Simulation summary

tetragonal AlGaNP (space group #119) by GGA-PBEsol => density of states within about 0.4 eV of the Fermi level 0.312 states/eV per atom, highest zone-centre vibration of the computed cell 488.7 cm⁻¹
tetragonal Ag3LiPd2Y6 (space group #107) by GGA-PBEsol => density of states within about 0.4 eV of the Fermi level 0.779 states/eV per atom, shear modulus (Hill average) 29.90 GPa, Young's modulus (Hill average) 78.88 GPa, highest zone-centre vibration of the computed cell 328.0 cm⁻¹, energy of mixing from Y3PdAg2 and Y3PdLi2 in the P4/mmm structure -13.18 meV/atom, Poisson's ratio (Hill average) 0.319
Co3Nb2O8 (space group P-1) by GGA-PBEsol (remark: doubtful: two programs disagree under PBEsol) => density of states within about 0.4 eV of the Fermi level 0.525 states/eV per atom
tetragonal Co2ScTi (space group #139) by vdW-DF-C09 => density of states within about 0.4 eV of the Fermi level 0.834 states/eV per atom, spin polarisation near the Fermi level 10.16 %, largest spin moment on one atom 0.562 μB
Nb3Rh (space group Pm-3n) by optPBE-vdW => density of states within about 0.4 eV of the Fermi level 0.964 states/eV per atom
cubic C4Cr3Nb (space group #221) by r2SCAN+SOC => density of states within about 0.4 eV of the Fermi level 0.549 states/eV per atom, largest spin moment on one atom 2.427 μB, largest orbital moment on one atom, in size 0.029 μB
orthorhombic MgPd2Sb (space group #71) by GGA-PBEsol => density of states within about 0.4 eV of the Fermi level 0.318 states/eV per atom
monoclinic LaSn (space group #11) by BEEF-vdW => density of states within about 0.4 eV of the Fermi level 0.842 states/eV per atom
orthorhombic In2S4Sc (space group #74) by SG4 => density of states within about 0.4 eV of the Fermi level 0.397 states/eV per atom
VTeSe (space group P2/m) by DFT-LDA => density of states within about 0.4 eV of the Fermi level 0.822 states/eV per atom, spin polarisation near the Fermi level 15.49 %, largest spin moment on one atom 0.864 μB
TiCu (space group Pmmm), on the lattice of TiIr by TPSS => density of states within about 0.4 eV of the Fermi level 1.119 states/eV per atom, spin polarisation near the Fermi level 12.57 %, largest spin moment on one atom 0.724 μB
orthorhombic HfPdSb3Ta (space group #24) by DFT-LDA => density of states within about 0.4 eV of the Fermi level 0.572 states/eV per atom
monoclinic Nb3O4P4Ta (space group #8) by r²SCAN => density of states within about 0.4 eV of the Fermi level 0.254 states/eV per atom
BaCdAu2Ag (space group F222) by HSE => density of states within about 0.4 eV of the Fermi level 0.361 states/eV per atom
ZrMo5C6 (space group P4/mmm) by GGA-PBEsol => density of states within about 0.4 eV of the Fermi level 0.569 states/eV per atom, shear modulus (Hill average) 174.9 GPa, Young's modulus (Hill average) 446.3 GPa, elastic constant C11 560.0 GPa, elastic constant C12 280.4 GPa, elastic constant C13 148.1 GPa
monoclinic C3CdLi2Ti6 (space group #8) by HSE (remark: doubtful: the cells may be in different spin or electronic states, so their differences needn't come from the stated change) => density of states within about 0.4 eV of the Fermi level 0.391 states/eV per atom
rhombohedral As3Cd3HgPSb4 (space group #160) by SOGGA => density of states within about 0.4 eV of the Fermi level 0.376 states/eV per atom, energy of mixing from Cd3HgSb4As4 and Cd3HgSb4P4 in the R3m structure 3.151 meV/atom
IrPtRu2Ni4Si4 (space group I4mm) by PBEsol+SOC => density of states within about 0.4 eV of the Fermi level 0.833 states/eV per atom, largest spin moment on one atom 0.202 μB, largest orbital moment on one atom, in size 0.010 μB
rhombohedral Ir3Pb2Sn (space group #155) by SCAN+rVV10 => density of states within about 0.4 eV of the Fermi level 0.550 states/eV per atom, energy of mixing from IrSn and IrPb in the P63/mmc structure 3.460 meV/atom
cubic Al8HgPt3 (space group #221) by DFT-LDA (remark: doubtful) => density of states within about 0.4 eV of the Fermi level 0.399 states/eV per atom
Ti4RuPd (space group P4/mmm) by r²SCAN => density of states within about 0.4 eV of the Fermi level 0.735 states/eV per atom
trigonal P2VW (space group #164) by GGA-PBEsol => density of states within about 0.4 eV of the Fermi level 0.423 states/eV per atom
Hf2ZrTi3N6 (space group C2/m) by HSE03+SOC => density of states within about 0.4 eV of the Fermi level 0.333 states/eV per atom
tetragonal CoNZn3 (space group #123) by HSE => density of states within about 0.4 eV of the Fermi level 0.233 states/eV per atom, spin polarisation near the Fermi level -6.78 %, largest spin moment on one atom 1.222 μB
CuNi2Co (space group P4/mmm) by r²SCAN => density of states within about 0.4 eV of the Fermi level 0.808 states/eV per atom, spin polarisation near the Fermi level -66.70 %, highest zone-centre vibration of the computed cell 296.6 cm⁻¹, largest spin moment on one atom 2.088 μB
tetragonal Hf2RuZn (space group #123) by OFR2 => density of states within about 0.4 eV of the Fermi level 0.434 states/eV per atom
YbAgRuSi2 (space group F222) by r2SCAN-L => density of states within about 0.4 eV of the Fermi level 0.564 states/eV per atom, energy of mixing from YbRu2Si2 and YbAg2Si2 in the I4/mmm structure 131.9 meV/atom
monoclinic CoCu5 (space group #10) by DFT-LDA => density of states within about 0.4 eV of the Fermi level 0.843 states/eV per atom, spin polarisation near the Fermi level -58.09 %, largest spin moment on one atom 1.169 μB
Y10PN (space group P2/m) by AM05 => density of states within about 0.4 eV of the Fermi level 1.194 states/eV per atom
tetragonal Al2FeMn3 (space group #123) by HSE => density of states within about 0.4 eV of the Fermi level 0.340 states/eV per atom, spin polarisation near the Fermi level -32.82 %, largest spin moment on one atom 4.012 μB
monoclinic BY5 (space group #12) by HSE (remark: doubtful: it relaxed to a cell whose proportions differ from the given one's by over 8%) => density of states within about 0.4 eV of the Fermi level 1.115 states/eV per atom
Li2CaLa3Co3Cu3 (space group C2) by GGA-PBEsol => density of states within about 0.4 eV of the Fermi level 0.637 states/eV per atom, highest zone-centre vibration of the computed cell 327.9 cm⁻¹